Computed values

Within r²SCAN, a (1 0 0)-oriented surface of B2 ScMg (Pm-3m) (top layer Mg, then Sc) is found to have a WF of 3.48 eV. Within r2SCAN+rVV10, the boron–mercury anti-site defect pair in Hg3(BO3)2 (mercury(II) orthoborate) (R-3c) (charge: 0) (remark: ends as another defect, in which an exchanged atom lies far from the site that it was given) is found to have a ΔE for site exchange of a nearby atom pair of 3.01 eV. V_{Se} in Cd1 Ga1 Sb1 Se1 (R3m) (in the growth that favours it most) was studied in r2SCAN+rVV10 with HSE06 band edges, where its defect formation energy at the valence band maximum (q = +2) equals 1.47 eV, its defect formation energy at the valence band maximum (q = +1) equals 1.81 eV, its defect formation energy at the valence band maximum (q = 0) equals 1.38 eV, its defect formation energy at the valence band maximum (q = -1) equals 2.32 eV and its defect formation energy at the valence band maximum (q = -2) equals 3.28 eV. Within r2SCAN with HSE06 band edges, Sr_{Ga} in Ga4 O9 Sr3 (P-1) (site 2i at 0.25 0.75 0.44) is found to have a (+/2+) CTL above the VBM of 1.02 eV, a (+/2+) CTL below the CBM of 3.62 eV, a (0/+) CTL above the VBM of 1.27 eV, a (0/+) CTL below the CBM of 3.36 eV, a (-/0) CTL above the VBM of 2.02 eV and a (-/0) CTL below the CBM of 2.62 eV.